DFT results

r2SCAN gives La₂CuSi₂ (C2/m, monoclinic) a product of resistivity and electron mean free path along the least favourable axis of 87.9 ×10⁻¹⁶ Ω m².
r2SCAN+rVV10 gives Ca₅Si₂Bi₂ (Cmce, orthorhombic) a product of resistivity and electron mean free path along the least favourable axis of 201 ×10⁻¹⁶ Ω m².
r2SCAN gives Y₂MgCo₉ (R3m, rhombohedral) a product of resistivity and electron mean free path along the least favourable axis of 21.7 ×10⁻¹⁶ Ω m² and a degree of spin polarization of the current of 55 %.
r2SCAN gives Sr3CaZn2 (P4mm) a product of resistivity and electron mean free path along the least favourable axis of 57.3 ×10⁻¹⁶ Ω m² and a degree of spin polarization of the current of 1 %.
r2SCAN gives CoPd3Cu2 (P4/mmm) a product of resistivity and electron mean free path along the least favourable axis of 27.9 ×10⁻¹⁶ Ω m².
r2SCAN gives Sr₆AuZn (I4/mmm, tetragonal) a product of resistivity and electron mean free path along the least favourable axis of 45.5 ×10⁻¹⁶ Ω m².
r2SCAN+rVV10 predicts that Ba₂ZnGa (R3m, rhombohedral) has a product of resistivity and electron mean free path along the least favourable axis of 190 ×10⁻¹⁶ Ω m².
r2SCAN gives Y₃Cu₃Al (C2/m, monoclinic) a product of resistivity and electron mean free path along the least favourable axis of 59.7 ×10⁻¹⁶ Ω m².
r2SCAN+rVV10 gives CsHgN (C2/m, monoclinic) a product of resistivity and electron mean free path along the least favourable axis of 395 ×10⁻¹⁶ Ω m².
r2SCAN gives Ba2CaZn2 (P4/mbm) a product of resistivity and electron mean free path along the least favourable axis of 34.3 ×10⁻¹⁶ Ω m².
r2SCAN predicts that Cr3Pd2 (C2/m) has a product of resistivity and electron mean free path along the least favourable axis of 20.0 ×10⁻¹⁶ Ω m².
r2SCAN+rVV10 predicts that Sr₈RhZn₂ (C2/m, monoclinic) has a product of resistivity and electron mean free path along the least favourable axis of 80.6 ×10⁻¹⁶ Ω m².
r2SCAN predicts that Sr₂Ca (Cm, monoclinic) has a product of resistivity and electron mean free path along the least favourable axis of 163 ×10⁻¹⁶ Ω m² and a degree of spin polarization of the current of 84 %.
r2SCAN predicts that Ba8MgAu4 (C2/m) has a product of resistivity and electron mean free path along the least favourable axis of 57.3 ×10⁻¹⁶ Ω m² and a degree of spin polarization of the current of -5 %.
r2SCAN predicts that Ba6Rh2Pd (P-31m) has a product of resistivity and electron mean free path along the least favourable axis of 55.8 ×10⁻¹⁶ Ω m².
r2SCAN predicts that Ba₂Sr₆Ca (C2/m, monoclinic) has a product of resistivity and electron mean free path along the least favourable axis of 540 ×10⁻¹⁶ Ω m² and a degree of spin polarization of the current of -43 %.
r2SCAN predicts that chromium diantimonide (P1̄, triclinic) has a product of resistivity and electron mean free path along the least favourable axis of 206 ×10⁻¹⁶ Ω m².
r2SCAN predicts that Sc4MgC2Se (P-6m2) has a product of resistivity and electron mean free path along the least favourable axis of 914 ×10⁻¹⁶ Ω m².
r2SCAN+rVV10 predicts that Ba₆PdP₂ (C2/m, monoclinic) has a product of resistivity and electron mean free path along the least favourable axis of 511 ×10⁻¹⁶ Ω m².
r2SCAN gives BaSr₂Mg₂ (Cmcm, orthorhombic) a product of resistivity and electron mean free path along the least favourable axis of 164 ×10⁻¹⁶ Ω m².
r2SCAN gives Sr₈Ag₂Si (Cm, monoclinic) a product of resistivity and electron mean free path along the least favourable axis of 213 ×10⁻¹⁶ Ω m².
r2SCAN predicts that Fe7ZnAl4 (P-3m1) has a product of resistivity and electron mean free path along the least favourable axis of 13.8 ×10⁻¹⁶ Ω m² and a degree of spin polarization of the current of 87 %.
r2SCAN predicts that Sr₂Zn (C2/m, monoclinic) has a product of resistivity and electron mean free path along the least favourable axis of 37.8 ×10⁻¹⁶ Ω m² and a degree of spin polarization of the current of -15 %.